| compound | space group | case | method | remark | surface energy [J/m2] |
|---|---|---|---|---|---|
| tetragonal Rb2TiCl4Br2(100) | I4/mmm, no. 139 | 10.7 Å thick | PET-OMat-S (machine-learned potential) | - | 0.06 |
| trigonal PbCd2STe2(11-20) | P3m1, no. 156 | 11.7 Å thick | LDA | doubtful: it includes the strain energy of another functional's geometry | 0.30 |
| Ta2NbSi2 | P4/mbm | (100) surface, 10.0 Å film | r2SCAN | - | 2.59 |
| FePd4 | I4/m | (110) surface, 12.9 Å film | optPBE-vdW | doubtful: it includes the strain energy of another functional's geometry | 1.77 |
| hexagonal NbIr3(0001) | P6_3/mmc, no. 194 | 8.9 Å thick | PET-OMat-S (machine-learned potential) | - | 2.38 |
| orthorhombic InAl2N3(100) | Imm2, no. 44 | 9.6 Å thick | PET-OMat-S (machine-learned potential) | - | 1.79 |
| hexagonal In3P2As(10-10) | P6_3mc, no. 186 | 3.6 Å thick | mBEEF | doubtful: it includes the strain energy of another functional's geometry | 0.41 |
| tetragonal YCoSb2(100) | P4/nmm, no. 129 | 8.5 Å thick | r2SCAN | - | 0.99 |
| tetragonal MnCoZn2(100) | I4/mmm, no. 139 | 3.6 Å thick | r2SCAN | - | 1.59 |
| KBiS2 | P-3m1 | (10-10) surface, 10.5 Å film | PET-OMAD-S (machine-learned potential) | - | 0.33 |
| CdZn4O5 | I-4 | (100) surface, 11.0 Å film | r²SCAN+D4 | - | 1.66 |
| tetragonal NbAlC(110) | P4/nmm, no. 129 | 11.1 Å thick | r2SCAN | - | 1.24 |
| YO | R-3m | (11-20) surface, 10.7 Å film | SevenNet-0 (machine-learned potential) | - | 0.56 |
| orthorhombic Rh3In(100) | Pmmn, no. 59 | 9.0 Å thick | optB88-vdW | doubtful: it includes the strain energy of another functional's geometry | 1.59 |
| Pd5Se | C2/m | (010) surface, 6.5 Å film | r²SCAN+D3(BJ) | - | 1.51 |
| ZrAg2 | I4/mmm | (100) surface, 8.8 Å film | TM | doubtful: it includes the strain energy of another functional's geometry | 1.96 |